DFT-PBEsol predicts that CeIr₃ in R3̄m (uniaxial strain ∥ [112̄0]: +1.6%, transverse dimensions constant) has a DOS near EF (about ±0.4 eV) of 1.574 states/eV per atom, an E_strained − E_unstrained of 4.776 meV per atom and a uniaxial stress (tension positive) of 5.516 GPa.
DFT (LDA) gives ordered Nb₃In₀.₂₅Al₀.₇₅ in Pmmm a DOS near EF (about ±0.4 eV) of 1.226 states/eV per atom.
DFT-HSE06 predicts that YSi₂ (yttrium disilicide) in C2/c (at the lattice parameters of NpSi₂) has a DOS near EF (about ±0.4 eV) of 0.369 states/eV per atom.
MS1 gives CrIr₂ in I4/mmm a DOS near EF (about ±0.4 eV) of 0.871 states/eV per atom.
HSE06+D3(BJ) predicts that TaMo₃Se₆Te₂ in P3m1 has a DOS near EF (about ±0.4 eV) of 0.141 states/eV per atom, an electron spin polarization in an energy window around EF of -2.60 % and a largest on-site spin moment of 0.420 Bohr magnetons.
DFT-PBEsol gives Sr₃RuO₆ in R3̄ (remark: doubtful: the average over energy may be far from the value at the Fermi level itself, and can even change the other way) a DOS near EF (about ±0.4 eV) of 0.402 states/eV per atom.
DFT-r2SCAN predicts that Mo₁₁Cr in Cmmm (at the lattice parameters of V₁₁Cr) has a DOS near EF (about ±0.4 eV) of 0.573 states/eV per atom.
r²SCAN+D3(BJ)-ATM predicts that Y₂Ag₂MgGa₂ in P1 (atomic ordering with Cm symmetry) has a DOS near EF (about ±0.4 eV) of 0.532 states/eV per atom.